crystal & system & method & remark & segregation energy from the same sort of site in bulk NiAl (negative if bound) (most stable site) [eV] \\
\hline
Σ3 (111) symmetric tilt grain boundary about the [1$\bar{1}$0] axis in CsCl-type NiAl, with an interstitial H & segregant areal density 1.76 nm^-2 & PBEsol & not checked against measurements & -0.61 \\